DFT results

[r2SCAN on HSE06 geometries] aluminium nitride (AlN), Sc_Al-Ge_Al pair, charge 0, spin 1/2, about C1 symmetry, nucleus: Al with 4 N at 1.88 to 1.90 Å, 5.23 Å from the atom with the most spin (remark: this charge is never the stable one; rough, as it's sensitive to the k-mesh; the isotropic part lacks core polarization): isotropic component of the aluminum-27 hyperfine interaction = 17.9 MHz, ²⁷Al anisotropic hyperfine constant b (A∥ = a + 2b) = 0.68 MHz
[PBEsol on HSE06 geometries] sapphire (aluminium oxide), Y_Al-Y_Al pair, charge -1, spin 1/2, about C1 symmetry, nucleus: Al with 6 O at 1.81 to 1.99 Å, 4.73 Å from the atom with the most spin (remark: the isotropic part lacks core polarization): isotropic component of the aluminum-27 hyperfine interaction = 64.4 MHz, ²⁷Al anisotropic hyperfine constant b (A∥ = a + 2b) = 1.24 MHz